First-principles data

Compound  Case  Functional  Remark  Result
gas-phase dissociation InH2(NMe3) → InH(NMe3) + H  -  B2GP-PLYP-D3(BJ)//ωB97X-D3(BJ)  not checked against measurements  ΔE_diss(0 K) 1.54 eV
Bi adatom defect in free-standing monolayer h-BN  -  r2SCAN+rVV10 with spin–orbit coupling  its spin or shape changed in this method; such values missed their lab check  (1+/0) level relative to the valence band maximum 0.17 eV; charge-state transition energy E(+1/0) on the absolute vacuum scale -5.88 eV
gaseous GaH(OMe)⁺  singlet, cation of: hydrido(methoxo)gallium  ωB97X-D3(BJ)  -  zero-point energy 1.334 eV; lowest harmonic vibrational wavenumber 33 cm⁻¹; harmonic wavenumber of the highest-frequency mode 3205 cm⁻¹
dissociative electron attachment to gas-phase OsF4 yielding F⁻ and OsF3  -  PBE0-D3(BJ)//ωB97X-D3(BJ)  not checked against measurements; a ground state's spin is unsure  thermochemical threshold at 0 K 1.08 eV
gaseous ZrMeF2  name: difluoro(methyl)zirconium  CCSD(T)//ωB97X-D3(BJ)  not checked against measurements  first vertical ionization energy 7.62 eV; adiabatic ionisation potential (AIP) 7.31 eV; vertical electron affinity 0.87 eV; EA_adiab 0.95 eV; vertical detachment energy of the anion 0.97 eV
reaction Ru(EtCp)2* → Ru(EtCp)* + (EtCp)* on Ru(0001) precovered with 10.1 H per nm²  1.59 nm² cell  RPBE//rev-vdW-DF2  the search may have missed a lower arrangement of the layer; any barrier to entering the layer is left out; DFT didn't follow the whole path  E_a,app (from the gas-phase reactant) 2.62 eV
the gas-phase reaction Si(NEtMe)4 → Si(NHMe)(NEtMe)3 + C2H4  -  ωB97M-V//PBE0-D3(BJ)  not checked against measurements  ΔH(298 K) of reaction 82.6 kJ/mol; Gibbs energy change on reaction at 298 K and 1 bar 30 kJ/mol; Gibbs energy change on reaction at 500 K and 1 bar -6 kJ/mol; Gibbs energy change on reaction at 700 K and 1 bar -42 kJ/mol
TiCl4 adsorbed on hydroxylated bixbyite In2O3(111) with 3.4 × 10¹⁴ bridging OH per cm²  coverage 0.56 per nm², intact  ωB97M-V//r2SCAN+rVV10  not checked against measurements; a bond of the surface opens  adsorption energy (negative if bound) -2.99 eV